MgNi2Sn in Fm-3m, cubic was studied in r²SCAN, where its E_f equals -0.23 eV atom⁻¹.

Within GGA-PBEsol, MgAgAs-type ScAuSn is found to have an E_f of -0.82 eV atom⁻¹.

MnCu3As2 in P4mm, tetragonal was studied in r²SCAN, where its E_f equals -0.11 eV atom⁻¹.

Within r²SCAN+rVV10, RbLiScHfO3N in Pmma, orthorhombic is found to have an E_f of -2.66 eV atom⁻¹.

RaBaWO5 in Pnma, orthorhombic was studied in r²SCAN, where its E_f equals -2.91 eV atom⁻¹.

Within r²SCAN, Li6O(AsO4)Cl in F-43m, cubic is found to have an E_f of -2.04 eV atom⁻¹.

Nb2Mo3O14 in Cm, monoclinic was studied in r²SCAN+rVV10, where its E_f equals -2.37 eV atom⁻¹.

Within r²SCAN+U, GeV2O6 in P-1, triclinic is found to have an E_f of -2.22 eV atom⁻¹.

Experiment gives Ni4B3 (orthorhombic, Pnma) a formation enthalpy of -179.1 kJ/mol (298 K). Ni4B3 in C2221 was studied in r²SCAN, where its E_f equals -0.28 eV atom⁻¹.

ordered Ga0.25Al0.75As in P-43m, cubic was studied in r²SCAN+rVV10, where its E_f equals -0.56 eV atom⁻¹.

Within HSE06, BeGa2SiN4 in Pc, monoclinic is found to have an E_f of -0.92 eV atom⁻¹.

Within r²SCAN, KCuZrTeSe2 in Pnma is found to have an E_f of -1.20 eV atom⁻¹.

La4Ti3O12 in P21/c was studied in r²SCAN, where its E_f equals -3.60 eV atom⁻¹.

Within r²SCAN, Cs2Ca2HfNb2O10 in P21/c is found to have an E_f of -3.06 eV atom⁻¹.

K4Zn5Mo6O25 in R3, rhombohedral was studied in r²SCAN, where its E_f equals -1.99 eV atom⁻¹.

K3SnBS5 in P21/m, monoclinic was studied in r²SCAN+rVV10, where its E_f equals -1.02 eV atom⁻¹.

Within r²SCAN, CsAgUTeS2 in Cmcm, orthorhombic is found to have an E_f of -1.27 eV atom⁻¹.

CoRuAlSi in Pmmm was studied in r²SCAN, where its E_f equals -0.61 eV atom⁻¹.

Within r²SCAN+U, AgWO4 in P-1, triclinic is found to have an E_f of -1.52 eV atom⁻¹.

Within MS2, CaTmAu2 in Fm-3m, cubic is found to have an E_f of -0.75 eV atom⁻¹.

HfTe3O8 in Ia-3, cubic was studied in HSE06, where its E_f equals -1.64 eV atom⁻¹.

Ag2HgGeS4 in Pc, monoclinic was studied in HSE06, where its E_f equals -0.32 eV atom⁻¹.

Within HSE06, Mg3V2O8 (magnesium orthovanadate) in P4332, cubic is found to have an E_f of -2.67 eV atom⁻¹.

Sc2ON in R-3m, rhombohedral was studied in r²SCAN, where its E_f equals -2.77 eV atom⁻¹.

AcTe3 in Cmcm, orthorhombic was studied in vdW-DF-cx, where its E_f equals -1.10 eV atom⁻¹.

Ag5Nb8O24 in P1 was studied in r²SCAN, where its E_f equals -2.20 eV atom⁻¹.

LaRh2B2 in Fddd was studied in r²SCAN, where its E_f equals -0.76 eV atom⁻¹.

Measurements on Mg(OH)2 (P-3m1) find a formation enthalpy of -925 kJ/mol (298 K). Within r²SCAN+rVV10, brucite magnesium hydroxide is found to have an E_f of -1.91 eV atom⁻¹.

Sr3Ca2As3 in P63/mcm was studied in r²SCANh, where its E_f equals -1.29 eV atom⁻¹.

ZrPH in P4/nmm was studied in r²SCAN, where its E_f equals -0.93 eV atom⁻¹.

KNaCu2Se2 in P-3m1, trigonal was studied in HSE06, where its E_f equals -0.81 eV atom⁻¹.

MgHg3SeS3 in Pmm2, orthorhombic was studied in r²SCAN+rVV10, where its E_f equals -0.56 eV atom⁻¹.